At the PBEsol level, BaSrYTaO6 (I-4) shows a mean high-frequency relative permittivity of 4.588, a directionally averaged long-wavelength refractive index of 2.142 and a birefringence Δn (ne − no) of 0.031.
According to PBEsol, Mg2GaPN4 (Pmn21) has a mean high-frequency relative permittivity of 4.726 and a directionally averaged long-wavelength refractive index of 2.174.
According to PBEsol, ordered Cs0.5K0.5IO3 (Pm) has a mean high-frequency relative permittivity of 3.904 and a directionally averaged long-wavelength refractive index of 1.976.
At the PBEsol level, Na2CdBr2Cl2 (Cmmm) shows a mean high-frequency relative permittivity of 3.106 and a directionally averaged long-wavelength refractive index of 1.762.
According to N12, ordered Mg0.5Hg0.5Te (I-42d) (remark: doubtful) has a mean high-frequency relative permittivity of 8.888 and a directionally averaged long-wavelength refractive index of 2.981.
According to SOGGA, Sr2ScO3F (P4/nmm) has a mean high-frequency relative permittivity of 3.649, a directionally averaged long-wavelength refractive index of 1.910 and a birefringence Δn (ne − no) of -0.073.
According to AM05, CaInGaF6 (P312) has a mean high-frequency relative permittivity of 2.487 and a directionally averaged long-wavelength refractive index of 1.577.
According to PBEsol, ordered Mg0.75Hg0.25Te0.75Se0.25 (R3m) (remark: doubtful) has a mean high-frequency relative permittivity of 7.119 and a directionally averaged long-wavelength refractive index of 2.668.
According to N12, BeHg3S4 (I-42m) (remark: doubtful) has a mean high-frequency relative permittivity of 8.288 and a directionally averaged long-wavelength refractive index of 2.879.
At the AK13 level, ordered ZnSi0.5Ge0.5P2 (I-4) shows a mean high-frequency relative permittivity of 8.714 and a directionally averaged long-wavelength refractive index of 2.952.
According to HLE16, ordered Rb0.5K1.5NaAs (P3m1) (remark: doubtful) has a mean high-frequency relative permittivity of 5.177 and a directionally averaged long-wavelength refractive index of 2.275.
At the PBEsol level, BaSn3O4 (P-62c) shows a mean high-frequency relative permittivity of 6.404 and a directionally averaged long-wavelength refractive index of 2.531.
At the PBEsol level, scandium orthoniobate (Cmmm) shows a mean high-frequency relative permittivity of 5.826 and a directionally averaged long-wavelength refractive index of 2.414.
At the PBEsol level, barium yttrium oxide (Fd-3m) shows a mean high-frequency relative permittivity of 3.986, a directionally averaged long-wavelength refractive index of 1.996 and a birefringence Δn (ne − no) of 0.000.
At the PBEsol level, RbNaCdO2 (C2/c) (remark: doubtful) shows a mean high-frequency relative permittivity of 3.879 and a directionally averaged long-wavelength refractive index of 1.970.
According to PBEsol, Sc3GaAl2N6 (Cm) has a mean high-frequency relative permittivity of 6.292 and a directionally averaged long-wavelength refractive index of 2.508.
According to PBEsol, FrCs3CuBr3 (Amm2) has a mean high-frequency relative permittivity of 3.126 and a directionally averaged long-wavelength refractive index of 1.768.
According to PBEsol, ordered Li2TlI0.5Cl2.5 (I-42m) has a mean high-frequency relative permittivity of 3.639, a directionally averaged long-wavelength refractive index of 1.907 and a birefringence Δn (ne − no) of -0.063.
According to SOGGA, wolframite-type GaTaO4 (P2/c) has a mean high-frequency relative permittivity of 5.061 and a directionally averaged long-wavelength refractive index of 2.250.
At the PBEsol level, ordered Cs0.5Rb0.5HBrCl (C2) shows a mean high-frequency relative permittivity of 2.710 and a directionally averaged long-wavelength refractive index of 1.646.
At the PBEsol level, MgInSiN3 (Cc) shows a mean high-frequency relative permittivity of 5.323 and a directionally averaged long-wavelength refractive index of 2.307.
According to HLE16, CuAsO2 (C2) has a mean high-frequency relative permittivity of 3.790 and a directionally averaged long-wavelength refractive index of 1.947.
At the PBEsol level, InAl4As3Sb2 (Imm2) (remark: doubtful) shows a mean high-frequency relative permittivity of 11.90 and a directionally averaged long-wavelength refractive index of 3.450.
At the PBEsol level, ordered K0.5Na0.5Sr0.5Ca0.5Br3 (R3) shows a mean high-frequency relative permittivity of 2.936, a directionally averaged long-wavelength refractive index of 1.714 and a birefringence Δn (ne − no) of -0.001.
At the PBEsol level, KCa2BiO5 (Immm) shows a mean high-frequency relative permittivity of 4.049 and a directionally averaged long-wavelength refractive index of 2.012.
According to PBEsol, ordered Na2AgI0.5Cl2.5 (C2/m) has a mean high-frequency relative permittivity of 3.578 and a directionally averaged long-wavelength refractive index of 1.892.
According to GAM, SrYAuSe3 (P21/m) (remark: doubtful) has a mean high-frequency relative permittivity of 7.933 and a directionally averaged long-wavelength refractive index of 2.817.
According to PBEsol, CsRbH2Br3Cl (C2) has a mean high-frequency relative permittivity of 2.793 and a directionally averaged long-wavelength refractive index of 1.671.
According to EV93, TlCdF2Br (P4mm) has a mean high-frequency relative permittivity of 3.273, a directionally averaged long-wavelength refractive index of 1.809 and a birefringence Δn (ne − no) of 0.004.
According to PBEsol, ordered K0.25Rb0.75LiTe (I4mm) has a mean high-frequency relative permittivity of 4.594, a directionally averaged long-wavelength refractive index of 2.143 and a birefringence Δn (ne − no) of -0.089.
At the PBEsol level, CsCaAt3 (Cmcm) shows a mean high-frequency relative permittivity of 4.272 and a directionally averaged long-wavelength refractive index of 2.067.
According to PBEsol, YBiSb4O8BrCl (I4mm) has a mean high-frequency relative permittivity of 7.005 and a directionally averaged long-wavelength refractive index of 2.647.